DFT results

compound & system & method & remark & highest phonon wavenumber at q = 0 (without LO–TO splitting) [cm⁻¹] \\
\hline
chalcopyrite CuAlSe$_{2}$ & +1.5% (001) biaxial strain & DFT-PBEsol & without LO-TO splitting & 352 \\